{"compound": "(Al, H) co-doped rutile TiO₂ (1 Ti-site Al and 1 interstitial H in 8 f.u.)", "system": "lowest arrangement found, (101) film clamped to the lattice of SnO2, space group P1", "method": "GGA-PBEsol", "remark": "not checked against measurements; for one orientation of the dopants; the film keeps a shear from its dopants' order", "basal-parameter misfit strain imposed on the film plane (+ tensile, − compressive) [%]": 3.97, "in-plane strain ε_∥ applied via c (> 0 for tension) [%]": 9.43}